compound  symmetry  case  method  remark  work function [eV]
monoclinic LaGa3(001) surface  C2/m, monoclinic  t_film = 6.9 Å  r2SCAN  -  4.02
BaSrAu4  -  slab model of the (100) surface, ~7 Å slab cut parallel to {11-20} of the hexagonal parent structure, with Ag occupying the outermost Au sites  r2SCAN  -  3.23
orthorhombic HfZrCu3(001) surface  Cmcm, orthorhombic  t_film = 8.4 Å  r2SCAN+SOC  -  4.04
ZrPd2In  -  slab model of the (110) surface, ≈7-Å-thick layer  LDA  -  4.23
Mg3Y3Au2Cu  P-62m  (10-10) surface, 19.6 Å film  PBEsol  -  3.31
D019 Co3Pt  P63/mmc  (0001) surface, 8.2 Å film  HSE06  doubtful  4.72
rhombohedral Zr3NbTe8  R-3m, rhombohedral  free-standing 2D crystal, 2-layer stack  HSE06+D3(BJ)  doubtful  4.84
tetragonal UPS(100) surface  P4/nmm, tetragonal  t_film = 11.1 Å  PBEsol  -  3.75
monoclinic CoNi2Sn4(110) surface  C2/m, monoclinic  t_film = 3.8 Å  PBEsol  -  4.56
tetragonal Y4Sc3(110) surface  I4/mmm, tetragonal  t_film = 12.1 Å  HSE06  -  2.71
L12 AgCu3(111) surface  -  t_film = 4.3 Å  r2SCAN+rVV10  doubtful  4.74
triclinic Ag4Al5(001) surface  P-1, triclinic  t_film = 13.5 Å  HSEsol  -  4.47
cubic Co2GaGe(110) surface  Fm-3m, cubic  t_film = 8.1 Å  PBEsol  -  4.83
monoclinic Sc2W2C3(001) surface  C2/m, monoclinic  t_film = 5.2 Å  r2SCAN+SOC  -  4.69
orthorhombic Ni2AgCu5(110) surface  Pmm2, orthorhombic  t_film = 8.3 Å  r2SCAN  -  4.83
MgAgCu2  -  slab model of the (100) surface, t_film ≈ 10 Å, surface ∥ parent {110}_tet  PBEsol  -  4.01